Compound; Space group; System; Method; Remark; Result
gas-phase dissociative ionization e⁻ + EtOH → CH3CHOH + H⁺ + 2 e⁻; -; parent molecule: ethanol; r2SCAN-D4//ωB97X-D3(BJ); -; thermochemical onset at 0 K 17.36 eV
gas-phase dissociative electron attachment e⁻ + Sn(iPr)(NMe2)3 → Sn(NMe2)3 + iPr⁻; -; -; PBE0-D3(BJ)//ωB97X-D3(BJ); not checked against measurements; thermochemical onset at 0 K 2.56 eV
vapor-phase ligand metathesis of ZrF4 with AlH3 giving ZrHF3 and AlH2F; -; -; collision-limit rate theory on r2SCAN-D4//ωB97X-D3(BJ); "not checked against measurements; no saddle was found, and the real rate may be far lower; the pair may be trapped as a complex"; "upper-bound log₁₀[k_∞(100 °C)/(cm³ molec⁻¹ s⁻¹)] -13.3; upper-bound log₁₀[k_∞(200 °C)/(cm³ molec⁻¹ s⁻¹)] -12.2; upper-bound log₁₀[k_∞(300 °C)/(cm³ molec⁻¹ s⁻¹)] -11.4; upper-bound log₁₀[k_∞(400 °C)/(cm³ molec⁻¹ s⁻¹)] -10.9"
SiICH2CHCH2 adsorbed on Si-terminated PtSi(011) (axes b < a < c); -; -; r2SCAN+rVV10//rev-vdW-DF2; the same calculation in rev-vdW-DF2 missed its lab check; formation energy referenced to gas-phase CH4, SiH4, HI and H2 0.20 eV
amorphous InGaZnO4 with a low mass density of 4.75 g cm⁻³; -; "Zn atom (bonded to 3 O; 3.60 Å from the defect) at an O vacancy (charge 0; the missing O was bonded to 3 In; nearest metals In at 1.8 Å, In at 1.9 Å, In at 2.3 Å, Ga at 3.2 Å and Zn at 3.6 Å)"; DFT (r2SCAN); "such values missed their lab check; a learned potential made the glass"; "C_Q(⁶⁷Zn) 51.3 MHz; EFG tensor asymmetry 0.58"
a-HfO2 surface, no adsorbates; -; etch step NF3(g) → 2 F (each on 1 Hf) + NF (on 1 O) (NF3 breaking its N-F bond), simulation cell with a 1.19 nm² cross-section parallel to the surface; rev-vdW-DF2//r2SCAN+rVV10; "not checked against measurements; one patch of a glass that a learned potential made"; "E_ads of the reactant prior to reaction (more negative = stronger binding) -0.41 eV; ΔE from the separated reactants to the product -4.69 eV"
wurtzite BeO; P63mc; Ga on Be's site, charge +1, no free-carrier scattering, 1e20 defects/cm³, averaged over directions; HSE06 (partly with r2SCAN force constants) + T-matrix and Boltzmann transport; "the same calculation in r2SCAN missed its lab check on dopants that give free carriers; the defect's scattering is probably a little low"; "LTC at room temperature with a 20 nm boundary MFP 46.2 W/mK; LTC at room temperature with a 100 nm boundary MFP 100 W/mK; LTC at room temperature with a 1000 nm boundary MFP 151 W/mK"
gas-phase dissociation GaH(NEtMe) → GaH + NEtMe; -; -; PBE0-D3(BJ)//ωB97X-D3(BJ); not checked against measurements; D_0 1.61 eV
zinc-blende InP; -; Sr-for-In substitution, at the chemical-potential limit giving the lowest formation energy, Δμ(Sr) = -2.46 eV, Δμ(In) = -0.47 eV (elemental references); r2SCAN+rVV10 with HSE06 band edges + a polaron self-interaction correction; not checked against measurements; formation energy at the VBM for charge state 0 2.55 eV
amorphous InGaZnO_x (In/Ga/Zn molar ratio 1/3/6); -; "O atom (bonded to 1 In and 3 Zn; 3.45 Å from the defect) at interstitial H (charge -1; as H on metal; nearest metals Ga at 1.7 Å, Zn at 1.8 Å, Ga at 2.2 Å, Ga at 2.6 Å and In at 3.5 Å)"; DFT (r2SCAN); "such values missed their lab check; a learned potential made the glass; usually not the lowest form at this charge"; "¹⁷O C_Q 2.72 MHz; EFG tensor asymmetry 0.27"
amorphous Ga-Zn oxide (Ga:Zn = 1:5); -; "11 O atoms (those within 4 Å of the defect) at an O vacancy holding one H (charge -1; as H on metal; the missing O was bonded to 4 Zn; nearest metals Zn at 1.8 Å, Zn at 1.8 Å, Zn at 2.2 Å, Zn at 2.7 Å and Zn at 3.3 Å)"; DFT (r2SCAN); "not checked against measurements; a learned potential made the glass; metals trap two of the electrons, and in HSE06 such forms are almost never as stable as charge +1; without the cell's charged background, about 0.2 eV higher per unit of positive charge"; average initial-state O 1s core-level binding energy shift relative to the same atoms in the defect-free structure 0.10 eV
α-cristobalite SiO2(101) with 4.9 Si-CH3 per nm²; -; band of the antisymmetric deformation of CH3 bonded to Si (16 modes per cell), cell covering 1.6 square nanometres; rev-vdW-DF2; not checked against measurements; IR intensity per cell with the field normal to the surface 3.4 km/mol